Computed values

The (11-20) surface of La2GaAl2Ge (space group P-6m2) (4.3 Å film) was studied in optB88-vdW (remark: doubtful: it includes the strain energy of another functional's geometry), where its surface energy equals 1.25 J/m². Within DFT-LDA, the (0001) face of WNb$_{3}$ (space group R$\bar{3}$m) (4.6 Å film) (remark: doubtful: it includes the strain energy of another functional's geometry) is found to have a surface energy of 3.14 J/m². The (1 0 0) face of beta-NaFeO2-type InLiS$_{2}$ (6.9 Å film) was studied in HSE06 hybrid DFT, where its surface energy equals 0.50 J/m². The (1 0 1) face of CaBa$_{5}$ (space group P4/mmm) (13.7 Å film) was studied in r2SCAN+SOC (remark: doubtful: it includes the strain energy of another functional's geometry), where its surface energy equals 0.39 J/m². Within r2SCAN meta-GGA, the (100) surface of CaO3 (space group Aea2) (11.3 Å film) is found to have a surface energy of 0.64 J/m². The (1 0 1) face of RhCr$_{8}$ (space group I4/mmm) (5.4 Å film) was studied in GGA-PBEsol, where its surface energy equals 3.38 J/m². Within PET-MAD-S 1.6 (machine-learned potential), the (3 1 1) face of fcc Ir (space group Fm$\bar{3}$m) (10.4 Å film) is found to have a surface energy of 2.94 J/m². Within GGA-PBEsol, the (11-20) surface of Ru2CoCu (space group P-6m2) (7.8 Å film) is found to have a surface energy of 2.88 J/m². Within GGA-PBEsol, the (010) surface of NbCoB2 (space group Pnma) (6.3 Å film) is found to have a surface energy of 3.60 J/m². In experiments on MgO (phase not stated), the surface energy is 1.2 J/m² (single crystal, 77 K, approximate mean effective surface energy to initiate cleavage, pre-cracked and tested at -196 C, double-cantilever beam cleavage). The (11$\bar{2}$0) face of MgO (space group P6$_{3}$mc) (4.9 Å film) was studied in DFT-LDA (remark: doubtful: it includes the strain energy of another functional's geometry), where its surface energy equals 1.58 J/m². Within GGA-PBEsol, the (1 0 1) face of Hf$_{4}$SiP (space group P4/mcc) (4.0 Å film) is found to have a surface energy of 2.22 J/m². The (100) surface of Rb3O4F (space group I4/mmm) (6.1 Å film) was studied in DFT-LDA (remark: doubtful: it includes the strain energy of another functional's geometry), where its surface energy equals 0.42 J/m². Within PET-OMat-S (machine-learned potential), the (100) surface of Cu3Al5 (space group C2/m) (13.9 Å film) is found to have a surface energy of 1.06 J/m². Within r2SCAN+SOC, the (1 0 0) face of InAuPd$_{4}$ (space group C2/m) (16.8 Å film) (remark: doubtful: it includes the strain energy of another functional's geometry) is found to have a surface energy of 1.58 J/m². The (11$\bar{2}$0) face of La$_{2}$RbCsO$_{4}$ (space group P$\bar{6}$m2) (9.3 Å film) was studied in DFT-LDA (remark: doubtful: it includes the strain energy of another functional's geometry), where its surface energy equals 0.83 J/m². Within r2SCAN meta-GGA, the (1 1 0) face of ZnY$_{5}$ (space group P4/mmm) (10.0 Å film) (remark: doubtful: it includes the strain energy of another functional's geometry) is found to have a surface energy of 1.03 J/m².